DFT results

compound & space group & functional & remark & result \\
\hline
Ba$_2$PtSe & R$\bar{3}$m, #166 & PBEsol & - & directional harmonic mean hole mass ⟨1/m$_h$*⟩⁻¹ 0.272 m0; Hill-averaged shear modulus G$_H$ 20.74 GPa; VRH Young's modulus 53.46 GPa; c$_{11}$ 68.35 GPa; c$_{12}$ 24.70 GPa \\
AsGaNSb & Pmn2$_1$, #31 & r2SCAN & - & directional harmonic mean hole mass ⟨1/m$_h$*⟩⁻¹ 0.528 m0 \\
ordered Zr$_{0.75}$Ti$_{0.25}$Se$_2$ & Cm, #8 & PBEsol & doubtful: the gap is so narrow that the bands may be inverted & directional harmonic mean hole mass ⟨1/m$_h$*⟩⁻¹ 0.242 m0 \\
Na$_2$SbScTe$_4$ & P2/m, #10 & r2SCAN & - & directional harmonic mean hole mass ⟨1/m$_h$*⟩⁻¹ 0.282 m0 \\